DFT results

double perovskite Ca$_3$WO$_6$ (001) covered by orthorhombic InGaN$_2$ (100) [wurtzite (11-20)] / r2SCAN+rVV10 / W$_{sep}$ 2.35 J m⁻² / shortest distance across the interface 2.12 Å / interface dipole 1.96 eV
Ag (001)/Nb$_2$O$_5$ (100) (B-type pentoxide type) / r2SCAN+rVV10 (remark: this method failed a lab check: a work of adhesion's change between two substrates) / W$_{sep}$ 0.780 J m⁻² / work of adhesion (lesser of the work of separation and twice the metal surface energy) 0.775 J m⁻² / equilibrium wetting angle θ$_{eq}$ 114 degrees
cubic ZrN (100) covered by cubic ZrC (100) / r2SCAN+rVV10 / W$_{sep}$ 4.13 J m⁻² / shortest distance across the interface 2.26 Å / work function difference (ZrC minus ZrN) 1.74 eV
Cmcm Fe3Al2Si4(010) on Fm-3m Pb(110) / r2SCAN+rVV10 / W$_{sep}$ 1.98 J m⁻² / shortest distance across the interface 2.84 Å / work function difference (Fe$_3$Al$_2$Si$_4$ minus Pb) 0.357 eV